DFT results

- Li2PbSn [P4/mmm], -3% uniaxial strain along [110]: PBE (remark: doubtful) energy relative to the unstrained structure 2.893 meV per atom
- monoclinic IrCo2 [C2/c], -2.25% biaxial strain in the (001) plane: MACE-MPA-0 (machine-learned potential) energy relative to the unstrained structure 20.88 meV per atom, average in-plane stress (tensile positive) -12.97 GPa
- clausthalite (lead monoselenide), +0.8% biaxial strain in the (110) plane: PBEsol energy relative to the unstrained structure 0.953 meV per atom, average in-plane stress (tensile positive) 0.799 GPa
- ice VIII (dihydrogen monoxide), +3.6% shear strain between [110] and [001]: SevenNet-0+D3(BJ) (machine-learned potential) energy relative to the unstrained structure 0.244 meV per atom, shear stress 0.371 GPa
- monoclinic InGa5P3As3 [Pm], +2% uniaxial strain along [001]: MACE-MPA-0+D3(BJ) (machine-learned potential) energy relative to the unstrained structure 2.725 meV per atom, uniaxial stress (tension positive) 1.930 GPa
- trigonal FePtNi [P3m1], -1% biaxial strain in the (0001) plane: EAM (force field) energy relative to the unstrained structure 2.575 meV per atom, average in-plane stress (tensile positive) -3.471 GPa
- trigonal In6N5P [P3m1], -0.8% biaxial strain in the (0001) plane: GFN1-xTB (tight binding) energy relative to the unstrained structure 0.882 meV per atom, average in-plane stress (tensile positive) -0.905 GPa
- Ti3Mo3Co7 [R3m], +1.5% biaxial strain in the (11-20) plane, other dimensions held: PBEsol (remark: doubtful) energy relative to the unstrained structure 9.052 meV per atom
- rhombohedral MgZnO2 [R-3m], +1% uniaxial strain along [11-20], other dimensions held: rigid-ion Morse (force field) energy relative to the unstrained structure 0.917 meV per atom, uniaxial stress (tension positive) 3.124 GPa
- tetragonal NaCuSe [P4/nmm], +2.4% uniaxial strain along [110], other dimensions held: PET-MAD-S 1.6 (machine-learned potential) energy relative to the unstrained structure 2.112 meV per atom, uniaxial stress (tension positive) 1.429 GPa
- Ba2ScGaO4F2 [I4/mmm], -0.5% biaxial strain in the (110) plane: LDA energy relative to the unstrained structure 0.627 meV per atom, average in-plane stress (tensile positive) -1.307 GPa
- tetragonal germanium dihydride [P4_32_12], +3.38% shear strain between [100] and [001]: rev-vdW-DF2 energy relative to the unstrained structure 0.456 meV per atom, shear stress 0.341 GPa
- gamma-trisilicon tetranitride [Fd-3m], -0.5% biaxial strain in the (001) plane: PET-OMat-S (machine-learned potential) energy relative to the unstrained structure 0.772 meV per atom, average in-plane stress (tensile positive) -2.959 GPa
- tetragonal RbKMg2F6 [P4/mmm], -0.8% biaxial strain in the (001) plane: PET-OMat-S (machine-learned potential) energy relative to the unstrained structure 0.711 meV per atom, average in-plane stress (tensile positive) -1.066 GPa
- monoclinic MgSnGe2Sb4 [Cm], +3% uniaxial strain along [010], other dimensions held: r2SCAN (remark: doubtful) energy relative to the unstrained structure 4.996 meV per atom
- orthorhombic TaNbP2 [Imm2], +4.5% shear strain between [010] and [100]: WC energy relative to the unstrained structure 19.97 meV per atom, shear stress 9.061 GPa